Computed values

HSE06+D3(BJ) predicts that GeAsSe in Pnna ((001) plane strained biaxially by +3%, remaining dimensions unchanged) has a computed band-gap energy of 2.05 eV. r2SCAN+SOC predicts that NbCuAg in P6_3/mmc has a computed band-gap energy of 0.00 eV.